crystal, space group, functional, result
Co1 Ti5 Zn4, "P4/mmm, tetragonal", r2SCAN meta-GGA, G 54.2 GPa; Young's modulus of elasticity 142 GPa; Poisson ratio (ν) 0.31; density 6.18 g/cm³; inverse volume compressibility 121 GPa; universal anisotropy factor A_U 4.7
Ga1 Ru2 Sc2, "Immm, orthorhombic", r2SCAN meta-GGA, E_f -0.54 eV per atom
La2Pd6GeB, R-3m, r2SCAN meta-GGA, volume per atom 18.4 A^3/atom
Ni5 Pt6 Ti1, "Cmmm, orthorhombic", r2SCAN meta-GGA, average QTAIM charge of Ti 1.66 e; average QTAIM charge of Ni 0.34 e; average QTAIM charge of Pt -0.56 e
CrIr8, I4/mmm, r2SCAN meta-GGA, average QTAIM charge of Cr 1.14 e; average QTAIM charge of Ir -0.14 e
Ba1 Fe2 Nb2 O24 P6, "R3, rhombohedral", HSE06 hybrid DFT, largest absolute integrated magnetization in any Fe atomic sphere 4.11 Bohr magnetons
Ga1 La4 S2 Te1, "P2/m, monoclinic", r²SCAN+rVV10, ε_1 at 633 nm -0.12; imaginary permittivity ε″ at 633 nm 7.2
Ag1 F6 Ta1, "P-31c, trigonal", r2SCAN meta-GGA, 4d orbital population per Ag atom (occupied states) 10; DOS-weighted average of E − E_VBM over occupied Ag 4d states -0.49 eV; 5d orbital population per Ta atom (occupied states) 2.0; DOS-weighted average of E − E_VBM over occupied Ta 5d states -5.77 eV; 2p orbital population per F atom (occupied states) 5.5; DOS-weighted average of E − E_VBM over occupied F 2p states -4.35 eV